Compound, Symmetry, System, Theory, Remark, Result
α-cristobalite SiO2(101) with 4.9 single silanols per nm², -, "band of the bend of CH bonded to two O (the lower in wavenumber of 2 such; one mode per cell) at the reacting site after the step O-HfCl3* + HCOOH → O-HfCl2(O2CH)* + HCl (earlier: HfCl4 binds at O-H and loses Cl as HCl), 1.6 nm² cell", PBEsol, such values missed their lab check in r2SCAN+rVV10; another conformer than in r2SCAN+rVV10; the product may have lower forms, harm. freq. 1015 cm⁻¹
monoclinic HfO2, P21/c, "Al on Hf's site next to interstitial Cu, charge +1, spin 1/2, about C1 symmetry, nucleus: O with 1 Cu at 1.92 Å and 3 Hf at 2.12 to 2.18 Å, 1.92 Å from the atom with the most spin", HSE06, -, smallest-magnitude principal value of the ¹⁷O hyperfine tensor -14.5 MHz; ¹⁷O principal hyperfine coupling constant (middle by magnitude) -14.7 MHz; largest-magnitude principal value of the ¹⁷O hyperfine tensor -56.1 MHz; core contribution to the ¹⁷O Fermi contact term 10.7 MHz
wurtzite AlN, P63mc, "interstitial Pt, neutral, 1e20 defects/cm³", PBEsol (partly with r2SCAN force constants) + T-matrix and Boltzmann transport, the same calculation in r2SCAN missed its lab check, mean phonon relaxation rate due to defect scattering at 2 THz 37 ns⁻¹; mean phonon relaxation rate due to defect scattering at 3 THz 150 ns⁻¹; mean phonon relaxation rate due to defect scattering at 4 THz 170 ns⁻¹; mean phonon relaxation rate due to defect scattering at 6 THz 160 ns⁻¹; mean phonon relaxation rate due to defect scattering at 8 THz 180 ns⁻¹; mean phonon relaxation rate due to defect scattering at 12 THz 200 ns⁻¹
"Nb-doped β-Ga2O3 (C2/m, 1.67% of Ga sites substituted, 6.3×10²⁰ cm⁻³)", -, "periodic supercell, dopant charge state q = 0, site next to 6 O, undoped r2SCAN cell parameters, site point group m, SOC not included", TASK on r2SCAN geometries, "the same calculation in HSE06 missed its lab check; dopant states pin the Fermi level, so the carrier count is an estimate", "shift of the absorption onset to higher energy on filling the rigid bands of the undoped host with as many electrons 0.507 eV; electron optical mass (pristine host, rigid-band model, same carrier concentration) 0.365 m_e; unscreened Drude plasma frequency of the pure host with equivalent rigid-band electron doping 1.07 eV"
the aqueous cleavage of the Sn-O bond of Sn(OH)F2-OSn(OH)3 (a cluster model of SnO2) by water, -, "3 further explicit waters, in pure water, hydrolysis", r2SCAN-D4/SMD//B3LYP-D4, "this method missed its lab check; includes the metal's uptake of water; the metal may hold too few waters; forms with a further bridge, which can be much lower, were left out", ΔG of the reactant complex vs. separated reactants (25 °C) -156.7 kJ/mol; relative Gibbs free energy of the Sn–O cleavage TS at 25 °C (separated reactants = 0) -103.4 kJ/mol; ΔG of the product complex vs. separated reactants (25 °C) -126.1 kJ/mol
gaseous Rh(Me-amd)(cod), -, "name: (1,5-cyclooctadiene)(N,N'-dimethylacetamidinato)rhodium", G0W0@ωB97X-D3(BJ)//ωB97X-D3(BJ), not checked against measurements, "vertical ionization energy from occupied level 13 (counted from the HOMO, degenerate levels as one) 12.6 eV; vertical ionization energy from occupied level 14 (counted from the HOMO, degenerate levels as one) 13.2 eV; vertical ionization energy from occupied level 15 (counted from the HOMO, degenerate levels as one) 13.9 eV; vertical ionization energy from occupied level 16 (counted from the HOMO, degenerate levels as one) 14.1 eV; vertical ionization energy from occupied level 17 (counted from the HOMO, degenerate levels as one) 14.5 eV; vertical ionization energy from occupied level 18 (counted from the HOMO, degenerate levels as one) 15.2 eV"
gaseous AsCl2Br, -, name: bromodichloroarsine, binary-encounter-Bethe (BEB) theory on G0W0 levels//ωB97X-D3(BJ), not checked against measurements, electron energy at the peak of the ionisation cross section 64 eV
SiH(CH3)3 on CH3/Mo(110) at a precoverage of 7.1 CH3/nm², -, surface cell area 1.12 nm², optB88-vdW//rev-vdW-DF2, the same calculation in rev-vdW-DF2 missed its lab check on clean surfaces, E_ad (negative = bound) -0.45 eV